First-principles data

mBEEF gives Mn2PtB2 (Cmmm) a magnetic moment of 1.39 μB/atom. vdW-DF2 predicts that CuAgSe4O10 (P-1, no. 2) has a magnetic moment of 0.00 μB/atom. r2SCAN+SOC gives Co3PtN (Pm-3m, no. 221) (biaxial ε_∥ = -2%, (001) plane) a magnetic moment of 1.09 μB/atom. LDA gives CrCuTe4 (P2/m) (-1.5% biaxial strain in the (100) plane) a magnetic moment of 0.42 μB/atom. PBEsol gives BaEu4La (P4/mmm, no. 123) a magnetic moment of 5.01 μB/atom. r2SCAN-L predicts that TiBiS2 (P-6m2, no. 187) has a magnetic moment of 0.23 μB/atom. BLYP gives FeMn3Al2 (P4/mmm, no. 123) a magnetic moment of 1.55 μB/atom. LAK gives Heusler MnPd2In (biaxial ε_∥ = -1.5%, (001) plane) a magnetic moment of 1.09 μB/atom. LDA gives Fe3Pt2Pd (P4/mmm, no. 123) a magnetic moment of 1.60 μB/atom. TPSS gives FeNbO4 (Pnc2) (remark: not the ground state) a magnetic moment of 0.83 μB/atom. HISS gives Nb2Mn (I4/mcm, no. 140) a magnetic moment of 0.51 μB/atom. HSE06 predicts that MnNi7 (Fm-3m) (-2.25% biaxial strain in the (001) plane, other dimensions held) (remark: doubtful: the cells may be in different spin or electronic states, so their differences needn't come from the stated change) has a magnetic moment of 1.14 μB/atom. r2SCAN-L gives Ti3NbC2N2 (Pmm2, no. 25) a magnetic moment of 0.19 μB/atom. PBEsol gives MnPbAl2 (I4/mmm) (on the lattice of MnGaAl2) a magnetic moment of 0.48 μB/atom. r2SCAN+rVV10 predicts that CrMoNi10 (I4/mmm) (remark: doubtful) has a magnetic moment of 0.59 μB/atom. HSE12 predicts that BaSrCrTaO6 (F-43m, no. 216) (pressurized to 8 GPa) (remark: not the ground state) has a magnetic moment of 0.30 μB/atom.